Calculated properties

- LaAg2IrO6 [P21/c]: r2SCAN (remark: has imaginary modes) frequency of the most unstable phonon mode -32 cm⁻¹
- WAl12 [Im-3], at 300 K: r2SCAN heat-carrier mean free path (median) 23 nm, v_median of heat-carrying phonons 3.5 km/s, median lifetime of heat-carrying phonons 6.1 ps
- Ba2GaSnAs [P21/m]: r2SCAN+rVV10 (remark: may be too low, without LO-TO splitting) largest phonon frequency in the Brillouin zone 269 cm⁻¹
- HfSiO4 (hafnium silicate) [I41/amd]: r2SCAN specific heat at constant volume at 298 K 0.367 kJ/(kg K)